Simulation summary

According to HSE06 on r²SCAN+rVV10 geometries, a 180° domain wall of (100) orientation in ZrO2 in its polar orthorhombic Pca2_1 structure (with the tetragonal pattern kept and the polar layers in register, strained across the polar axis by -1.5% along a and 0% along b) (remark: not checked against measurements) has a domain wall energy of 166.3 mJ/m² and an E_m of the whole wall for one step, with O retained in its cation tetrahedron of 63.4 mJ/m². At the LDA on r²SCAN+rVV10 geometries level, the 180° DW on (21-30) in wurtzite-type AlP (an IDB* with a kink every 2½ cells, whose step moves those kinks, at +3% biaxial strain across the polar axis) (remark: not checked against measurements) shows a domain wall energy of 188.6 mJ/m² and a domain-wall sideways-motion barrier per unit area (entire wall advancing one step) of 131.7 mJ/m². According to HSE06 on r²SCAN+rVV10 geometries, the 180° domain wall on (10-10) in wurtzite Al0.500Sc0.500N (the zigzag inversion boundary IDB*, one random arrangement of 216 sites) (remark: not checked against measurements) has a domain wall energy of 129 mJ/m² and a mean domain-wall motion barrier (rigid planar wall, one step) of 135 mJ/m². At the PBEsol level, a 180° domain wall of (110) orientation in Zr0.75Hf0.25O2 in its polar orthorhombic Pca2_1 structure (with the tetragonal pattern reversed and the polar layers in register, cations ordered with one Hf in each 12-atom cell) (remark: not checked against measurements) shows a domain wall energy of 150 mJ/m², a wall-migration energy barrier for a single step of the entire wall, with O moving across the cation plane of 56.9 mJ/m² and a ΔP across the domain wall (oxygen crossing the cation plane) of 133.2 μC cm⁻². At the PBEsol level, the 180° DW on (11-20) in wurtzite-type MgSe (the armchair inversion boundary, at +3% biaxial strain across the polar axis) (remark: not checked against measurements) shows a domain wall energy of 62 mJ/m², a domain-wall sideways-motion barrier per unit area (entire wall advancing one step) of 57.3 mJ/m² and a polarization change across the domain wall of 87.7 μC cm⁻². According to r²SCAN+rVV10, the 180° DW on (10-10) in wurtzite-type GaP (the zigzag inversion boundary IDB*, at -3% biaxial strain across the polar axis) (remark: not checked against measurements) has a domain wall energy of 317.8 mJ/m², a domain-wall sideways-motion barrier per unit area (entire wall advancing one step) of 616.5 mJ/m², an E_c for barrierless motion of the whole domain wall (0 K) of 41 MV/cm and a polarization change across the domain wall of 201.4 μC cm⁻². According to LDA on r²SCAN+rVV10 geometries, the 180° domain wall on (11-20) in wurtzite ZnO (the armchair inversion boundary, at +3% biaxial strain across the polar axis) (remark: not checked against measurements) has a domain wall energy of 171.9 mJ/m² and a domain-wall sideways-motion barrier per unit area (entire wall advancing one step) of 91.1 mJ/m². According to HSE06 on r²SCAN+rVV10 geometries, the (110) boundary between ferroelectric domains with polarizations 180° apart in tetragonal PbTiO3 (at +1% biaxial strain across the polar axis) (remark: not checked against measurements) has a domain wall energy of 172.8 mJ/m². According to HSE06 on r²SCAN+rVV10 geometries, the 180° domain wall on (21-30) in wurtzite Al0.750Y0.250N (an IDB* with a kink every 2½ cells, whose step moves those kinks, one random arrangement of 216 sites) (remark: not checked against measurements; a lower form on the path isn't counted) has a domain wall energy of 209 mJ/m². According to r²SCAN on r²SCAN+rVV10 geometries, the 180° DW on (21-30) in wurtzite-type Al0.750Ga0.250N (an IDB* with a kink every 2½ cells, whose step moves those kinks, one random arrangement of 216 sites) (remark: not checked against measurements) has a domain wall energy of 305 mJ/m². According to r2SCAN, the 180° DW on (10-10) in wurtzite-type AgI (the zigzag inversion boundary IDB*, at +3% biaxial strain across the polar axis) (remark: not checked against measurements) has a domain wall energy of 25.8 mJ/m², a domain-wall sideways-motion barrier per unit area (entire wall advancing one step) of 37.2 mJ/m² and a polarization change across the domain wall of 37.0 μC cm⁻². At the HSE06 on r²SCAN+rVV10 geometries level, the 180° DW on (11-20) in wurtzite-type Al0.917La0.083N (the armchair inversion boundary, one random arrangement of 240 sites) (remark: not checked against measurements) shows a domain wall energy of 220 mJ/m² and a mean domain-wall motion barrier (rigid planar wall, one step) of 272 mJ/m².